Simulation summary

According to r2SCAN+U, MgMn5O8 (I-4m2) has a B/G of 2.60, a longitudinal elastic wave velocity (v_l) of 6.90 km s⁻¹, a shear-wave speed c_s of 3.48 km s⁻¹, an average speed of sound of 3.90 km s⁻¹, a Debye temperature θ_D of 520 K and a minimum phonon thermal conductivity of 1.5 W/m-K. At the r²SCAN level, Mg2Ir2Si (P4/mbm) shows an optical reflectivity R at 450 nm of 48 %, an optical reflectivity R at 550 nm of 53 %, an optical reflectivity R at 633 nm of 51 % and an optical reflectivity R at 650 nm of 52 %.